Within PBEsol on r2SCAN geometries, an extra Mo atom in amorphous CaMgSi2O6 (Fermi level at mid-gap) (remark: not checked against measurements; a learned potential made the glass; a higher charge may be more stable) is found to have a most stable charge state of 3 e.
Interstitial Ag in Dy2O3 (Ia-3) (in the growth that favours it most, with chemical potentials relative to the elements of 0 eV for Ag) was studied in r2SCAN with HSE06 band edges (remark: a lower state may be missing; the guest's 4f shell is frozen; not checked against measurements), where its formation energy with Fermi level at valence band top (charge +2) equals -0.62 eV, its formation energy with Fermi level at valence band top (charge +1) equals 0.44 eV and its formation energy with Fermi level in mid gap equals 3.17 eV.
Within rev-vdW-DF2, the band of the Mo-O stretch of O bonded to Mo (one mode per cell) at the reacting site after the step Si-H* + MoOCl4 → Si-MoOCl3* + HCl on dimerized Si(100) slab (2×1 reconstruction, one terminal H per dimer atom) (1.2 nm² cell) (remark: the product may have lower forms) is found to have a mean length of the stretching bonds of 1.680 Å.
An iron interstitial defect (Fe<sub>i</sub>) in α-Al<sub>2</sub>O<sub>3</sub> (R-3c, No. 167) (charge +1, 3 unpaired electrons) was studied in HSE06 (partly with r2SCAN force constants) + T-matrix (remark: not checked against measurements; the defect's scattering is probably a little low; a charged defect's resonance can depend on the cell's size; leaves out scattering by the defect's spin or reorientation), where its lowest resonant phonon-scattering frequency (sharp or broad, from the scattering phase shifts) equals 4.5 THz.
Scandium substituting for hafnium paired with scandium substituting for hafnium (Sc<sub>Hf</sub>–Sc<sub>Hf</sub>) in HfZrO<sub>4</sub> (Pc, No. 7) (polar orthorhombic phase, Hf and Zr in alternate (001) planes, charge -1, spin 1/2, about C1 symmetry, nucleus: Sc with 7 O at 2.06 to 2.30 Å, part of the defect, 2.25 Å from the atom with the most spin) was studied in r2SCAN on HSE06 geometries (remark: not checked against measurements; this charge is never the stable one), where its quadrupole coupling eQVzz/h of ⁴⁵Sc equals 14.2 MHz.
Within HSE06 on r2SCAN+rVV10 geometries, wz-AlN with Hf and compensating vacancies on 6.25% and 2.08% of the cation lattice sites, respectively ((0001) film at +2% biaxial strain, one quasi-random Al44Hf3N48 cell, lowest unconstrained path found for polarization reversal in 48 formula units) is found to have a calculated band gap (at the transition state) of 3.69 eV.
Within HSE06 on r2SCAN geometries, an O atom (bonded to 3 Ga; 1.74 Å from the defect) at interstitial H (charge +1; as a hydroxyl; nearest metals Zn at 2.4 Å, Ga at 2.5 Å, Ga at 2.8 Å, Ga at 2.8 Å and Ga at 2.9 Å) in non-crystalline Ga-Zn oxide of metal composition Ga:Zn = 2:1 (remark: such values missed their lab check; a learned potential made the glass; includes a lasting rearrangement of the glass) is found to have a quadrupole coupling C_Q of ¹⁷O of 4.32 MHz.
scission of the In-O linkage in In(OH)<sub>2</sub>(H<sub>2</sub>O)-OGa(OH)<sub>2</sub>(H<sub>2</sub>O), a cluster model for an oxide containing In, Ga, Zn or Sn such as IGZO or ITO, by HCl in water (3 further explicit waters, etchant at 1 mol/L, its parts already together, a path on which the metal first binds the new group) was studied in r2SCAN-D4/SMD//B3LYP-D4 (remark: this method missed its lab check; the change with temperature is unreliable; the metal has fewer neighbors than in many solids, so may react far more easily than its film; the metal may hold too few waters; ωB97M-V's barriers on metals are below measured ones; forms with a further bridge, which can be much lower, were left out), where its log10 of the Eyring rate per bond in s⁻¹ (80 °C, 1 mol/L of preassociated etchant) equals 7.9.
Within LAK ΔSCF on r2SCAN geometries, a Zn atom (with a share of the trapped electrons; neighbours O at 1.91 and 1.97 Å; nearest metal Ga at 2.49 Å; 1.5 Å from the defect) at an O vacancy (charge 0; the missing O was bonded to 2 In, 1 Ga and 1 Zn; nearest metals Zn at 1.5 Å, Ga at 1.6 Å, In at 2.7 Å, In at 2.7 Å and Zn at 3.2 Å) in amorphous phase of In-Ga-Zn-O with 2:1:2 cation stoichiometry (remark: not checked against measurements; a learned potential made the glass) is found to have a core-level Zn 2p binding-energy shift (relative to its element's mean in the defect-free film) of 0.15 eV.
interstitial H near the interface of SiO2 on the polar faces of Al0.25Ga0.75N (2.4 Å into the amorphous SiO2 from interface 1, the metal face, (0001), of Al0.25Ga0.75N against SiO2, bonded to 1 O at charge +1, bonded to 1 Al + 1 Si at charge -1) was studied in HSE06 hybrid DFT (remark: one site in one model; a metastable level; the H stays a proton, with its electrons on the stack's own atoms; its depth differs with its charge; this method missed its lab check; includes rebonding), where its mass-weighted displacement ΔQ between the charge states (0/-1) equals 24.3 amu^½ Å.
Within rev-vdW-DF2, an ordered monolayer of the aminosilane C10H17NSi (O-H* + R-SiMe2(NMe2) → O-SiMe2R* + HNMe2, R = phenyl) on HfO<sub>2</sub>(001) (monoclinic), hydroxylated, 7.6 bridging OH·nm⁻² (2.53 molecules per nm², 2 per cell) is found to have a mean number of bonds to the surface of 1 per molecule and a mean bond length from the molecule's Si to the surface's O of 1.69 Å.
Within rev-vdW-DF2, CH<sub>3</sub>CH on Al-terminated NiAl(100) (remark: this method missed its lab check) is found to have a formation energy (against CH4(g) and H2(g)) of 0.79 eV.
the reaction Ru(CH2CHCHCH2)(PhEt)* → Ru(PhEt)* + CH2CHCHCH2* on Ru(0001) precovered with 1.3 PhEt per nm² (1.59 nm² cell, PhEt: ethylbenzene) was studied in rev-vdW-DF2 (remark: this method missed its lab check on clean surfaces' barriers; the barrier may be far too high, as the path may not begin at the reactant's lowest pose; DFT didn't follow the whole path), where its energy of the transition state relative to the gas-phase reactant equals -2.10 eV and its energy of the transition state less that on the clean surface, both relative to the gas equals 0.77 eV.
Within r2SCAN-D4//rev-vdW-DF2, solid Cr(C9H10S)(CO)3 (C9H10S has SMILES CC1SCc2ccccc21) (molecular crystal, space group P21, 2 formula units per primitive cell) (remark: the same calculation in rev-vdW-DF2 missed its lab check on differences between like compounds; melting and decomposition are ignored; this method overstates metal-organics' vapor pressures, on average over tenfold) is found to have a log10 of the vapor pressure in Pa (25 °C) of -2.5, a log10 of the vapor pressure in Pa (100 °C) of 1.3, a log10 of the vapor pressure in Pa (150 °C) of 3.1, a log10 of the vapor pressure in Pa (200 °C) of 4.5 and a sublimation temperature at a vapor pressure of 1 Torr of 394 K.
Within r2SCAN meta-GGA, an unsupported Ø 0.96 nm nanowire with [100] axial orientation, made of cubic Mo<sub>3</sub>Si (Pm-3n, No. 223) (24 atoms per repeat, as Mo18Si6, 300 K, current along the wire) (remark: not checked against measurements; magnetic here, unlike the bulk, perhaps spuriously) is found to have a ballistic conductance (Fermi level shifted by -0.2 eV) of 6.09 G₀, a ballistic conductance (Fermi level shifted by -0.1 eV) of 6.90 G₀, a ballistic conductance (Fermi level shifted by +0.1 eV) of 6.69 G₀ and a ballistic conductance (Fermi level shifted by +0.2 eV) of 7.94 G₀.
solid Pb(C<sub>4</sub>H<sub>10</sub>NS)<sub>2</sub> (C<sub>4</sub>H<sub>10</sub>NS has SMILES CN(C)CC[S-]) (molecular crystal, space group P212121, 4 formula units per primitive cell, an ordered model of a disordered crystal) was studied in PBE0-D4//rev-vdW-DF2 (remark: the same calculation in rev-vdW-DF2 missed its lab check on differences between like compounds), where its static sublimation energy (no vibrations) equals 121.8 kJ/mol, its sublimation enthalpy at 298 K equals 118.1 kJ/mol and its D4 dispersion part of the static sublimation energy equals 113.6 kJ/mol.